- NbAl3 [I4/mmm], Ga migration by the vacancy mechanism, on Al's site, paired with a vacancy of Al, rich limits set by the pure elements or spontaneous vacancies, ignoring other compounds: PBEsol on r²SCAN geometries (remark: the same calculation in r2SCAN missed its lab check; diffusion in real samples may be far faster) diffusion activation energy at the equilibrium vacancy concentration under Nb-rich conditions 2.67 eV, diffusion activation energy at the equilibrium vacancy concentration under Al-rich conditions 3.24 eV
- atomic Ni adsorbed on Ni/Si-terminated NiSi(010) (axes b < a < c): rev-vdW-DF2 (remark: this method missed its lab check) formation energy relative to the Ni bulk phase -0.43 eV
- isolated neutral Os–Ir diatomic system, lowest-lying state found, measured from the free-atom dissociation limit: scalar-relativistic r²SCAN (remark: not checked against measurements) interaction potential at an internuclear distance of 0.45 Å 7683.5 eV, interaction potential at an internuclear distance of 0.5 Å 5381.0 eV, interaction potential at an internuclear distance of 0.6 Å 2729.4 eV, interaction potential at an internuclear distance of 0.7 Å 1496.3 eV, interaction potential at an internuclear distance of 0.8 Å 855.2 eV, interaction potential at an internuclear distance of 0.9 Å 501.3 eV
- β-gallia, Be_Ga-In_Ga pair, charge 0, spin 1/2, on the Ga site with 4 O at a mean 1.84 Å and the Ga site with 6 O at a mean 2.00 Å, about C1 symmetry, nucleus: Ga with 4 O at 1.83 to 1.87 Å, 3.15 Å from the atom with the most spin: DD-PBE0 on HSE06 geometries (remark: the isotropic part lacks core polarization) Fermi contact term for ⁶⁹Ga -6.77 MHz, ⁶⁹Ga anisotropic hyperfine parameter b (A∥ = a + 2b) 0.50 MHz
- substitutional indium (In_Hf) near the interface in an amorphous HfO2-on-In3GaZn2O8 stack, both layers amorphous, distance to interface 2 = 5.6 Å, in a-HfO2, O coordination number 6: HISS (remark: one site in one model; a metastable level in HSE06; the same calculation in HSE06 missed its lab check) (0/-1) charge transition level above the VBM of amorphous In3GaZn2O8 1.63 eV
- α-cristobalite SiO2(101) surface with 4.9 NH2 groups per nm², etch step (*O)3Si(NH2) + HF(g) + HF(g) → (*O)2SiF(NH2) + *OH + HF(g) (HF breaking the Si-O back bond, with a second HF as the proton's relay), lateral cell size: 1.63 nm²: rev-vdW-DF2//r²SCAN+rVV10 (remark: not checked against measurements; a better way to the gas may need less; the surface is metastable, as it has a lower form) E_des of the gaseous product 0.59 eV
- bilayer of GaSe-type GaInSe2 (Se-In-Ga-Se from the bottom) on ZrSe2 in AbC BccB stacking, anion positions in capital letters, lowest plane first, strained to remove the lattice mismatch: LDA (remark: not checked against measurements) energy relative to AbC AbbA stacking 23.19 meV per unit cell, distance from the top atomic plane of the lower layer to the bottom atomic plane of the upper layer 2.999 Å, electrostatic potential step Δφ across the slab (vacuum above minus below) 286.5 mV, interlayer shear mode of rigid layers 10.4 1/cm, rigid-layer breathing mode frequency 29.2 1/cm
- dissociation of adsorbed cyclo[C(CH3)(SiI)CHCHCHCH] into adsorbed cyclo[C(CH3)(Si)CHCHCHCH] and adsorbed I on the Si-terminated ZrSi2(021) slab (axis convention c < a < b): harmonic transition-state theory on optB88-vdW//rev-vdW-DF2 (remark: the same calculation in rev-vdW-DF2 missed its lab check on barriers) log₁₀ of the forward rate constant kf (s⁻¹) at 200 °C 12.4, log₁₀ of the forward rate constant kf (s⁻¹) at 300 °C 12.8, log₁₀ of the forward rate constant kf (s⁻¹) at 400 °C 13.1, log10 of the reverse rate coefficient in s⁻¹ per surface site at 300 °C, for unit coverages of the reacting species 2.4
- diffusion of the pair of substitutional As and a vacancy on Si sites along the Σ5 (001) twist grain boundary in diamond-cubic Si, charge 0: GGA-PBEsol (remark: not checked against measurements; the saddle's electronic state is unsure) migration energy along [310] 1.75 eV, minimum migration barrier over directions, relative to the bulk value 0.79 eV, migration barrier in the easiest direction minus the bulk's, plus the segregation energy -0.96 eV
- a bilayer of H-MoSTe (S-Mo-Te from the bottom) midway between AbA BaB and AbA CbC stacking, sites lettered from the bottom, anions in capitals: rev-vdW-DF2 (remark: not checked against measurements; rough, as the gap is nearly or fully closed; sensitive to the choice of valence shells) total energy referenced to the AbA BaB-stacked structure 27.67 meV per unit cell, distance from the top atomic plane of the lower layer to the bottom atomic plane of the upper layer 3.344 Å
- conversion of Ir(acac)* and O* into Ir(CH3C(O)CHC(CH2)O)* and OH* on an Ir(100) slab, acac: acetylacetonate: optB88-vdW//rev-vdW-DF2 (remark: the same calculation in rev-vdW-DF2 missed its lab check) activation energy relative to the separately adsorbed reactants 0.95 eV
- a-InGaZnO (In:Ga:Zn = 1:3:6), O atom (bonded to 1 In, 2 Ga and 1 Zn; to 1 In, 1 Ga and 2 Zn without the defect; 3.83 Å from the defect) at interstitial H (charge -1; as a hydroxyl; nearest metals Zn at 2.3 Å, Zn at 2.3 Å, Zn at 2.6 Å, Zn at 2.7 Å and In at 2.8 Å): r²SCAN (remark: such values missed their lab check; a learned potential made the glass; metals trap two of the electrons, and in HSE06 such forms are almost never as stable as charge +1) ¹⁷O quadrupolar coupling constant C_Q -2.87 MHz, η (EFG) 0.82